{"compound": "hydrogen substituting for oxygen (H_O) in amorphous InGaZnO4 generated with a cooling rate of 3 K/ps", "system": "q = +1, H–Zn = 1.81 Å, H–In = 1.89 Å, nearest O at 2.72 Å from H", "method": "r2SCAN", "remark": "a learned potential made the glass; this method's wavenumbers just missed their lab check", "highest harmonic wavenumber of H [cm-1]": 1375, "Bader charge of H [e]": -0.46}